First-principles data

Calculations on double-layer SnSe2 with a 180° interlayer rotation and atomic planes stacked AbC CbA from bottom to top (ε_xx = ε_yy = +2%, atomic planes listed from the bottom, A/B/C for anions and a/b/c for cations) with HSE06-D3(BJ) on r²SCAN+rVV10 geometries (remark: not checked against measurements; sensitive to the layer spacing, which this method didn't relax) yield a stacking energy ΔE_stack relative to the AbC AcB registry of 158.17 meV per unit cell.

Calculations on a suspended (010)-oriented film, 1.84 nm in thickness, of NiSi (Pnma) (11 atomic planes, ordered array of 3.5 N adatoms per nm² on the upper surface) with PBEsol on rescaled r²SCAN geometries (remark: not checked against measurements) yield a [E(slab + n N) − E(slab) − (n/2) E(N2)]/n without ZPE of -1.18 eV.

With r²SCAN-D4//PBE0-D3(BJ), we obtain for the gas-phase reaction Si2Cl6 + H2O → SiCl3(OH) + SiHCl3 (remark: not checked against measurements; the barrier from the reactants' complex may be much higher) an enthalpy of activation, ΔH‡, at T = 298 K for a single step, with separated reactants as the zero of enthalpy of 136.2 kJ/mol.

With optB88-vdW//r²SCAN+rVV10, we obtain for RuO4 adsorbed on a full inhibitor layer of C6H6 (bound by C6H6 → C6H6*; 2.5 per nm²) on clean (0001) facet of Ru (supercell area of 1.57 nm²) (remark: not checked against measurements) a molecular adsorption energy (negative if bound) of -1.71 eV.

Calculations on the reaction CHCHC* → CCHC* + H* on Rh(211) with harmonic transition-state theory on r²SCAN+rVV10//rev-vdW-DF2 (remark: the same calculation in rev-vdW-DF2 missed its lab check on barriers; the slab's lower magnetic state isn't used) yield a base-10 logarithm of the forward reaction rate constant in s⁻¹ at 200 °C of 4.5, a base-10 logarithm of the forward reaction rate constant in s⁻¹ at 300 °C of 6.1, a base-10 logarithm of the forward reaction rate constant in s⁻¹ at 400 °C of 7.2 and a 300 °C reverse rate constant per site at unit coverages, log10(k/s⁻¹) of 7.3.

With r²SCAN with semicore states, we obtain for a Ga atom (bonded to 4 O at 1.82 to 1.88 Å) in underdense amorphous InGaZnO4 of density 5.24 g/cm³ (defect-free quenched configuration #4) (remark: such values missed their lab check; a learned potential made the glass) a ⁷¹Ga quadrupolar coupling constant C_Q of 16.0 MHz.

Calculations on an O atom (in C5HF6O2; bonded to C, and to Zr of the surface; one of 2 alike) of reacted hexafluoroacetylacetone (enol) (split into C5HF6O2 (on Zr) and H (on O)) on ZrO2(-111) (monoclinic, clean surface) (adsorption density 0.75 nm⁻²) with HSE06 ΔSCF on r²SCAN+rVV10 geometries (remark: its lab check passed, but had no case like this; other products may be lower) yield an O 1s core-level binding energy (CLBE, from the surface's pre-adsorption vacuum level, aligned to one measured peak) of 537.40 eV and an O 1s CLS relative to the substrate component of 2.22 eV.

Calculations on the reaction O-H* + AsH3 → O-AsH2* + H2 on methylated amorphous SiO2 (a model of SiOCH), with 2.8 Si-CH3 and 1.4 OH per nm² (1.45 nm² cell, gas at 10 Pa) with transition-state theory on rev-vdW-DF2//r²SCAN+rVV10 (remark: this method missed its lab check on sticking probabilities; one patch of a glass that a learned potential made; the slab may have a lower form) yield a common logarithm of the net per-site reaction rate in s⁻¹ at 150 °C, competition from other reactions ignored of -24.2, a common logarithm of the net per-site reaction rate in s⁻¹ at 250 °C, competition from other reactions ignored of -19.5, a common logarithm of the net per-site reaction rate in s⁻¹ at 350 °C, competition from other reactions ignored of -16.2 and a common logarithm of the net per-site reaction rate in s⁻¹ at 450 °C, competition from other reactions ignored of -13.8.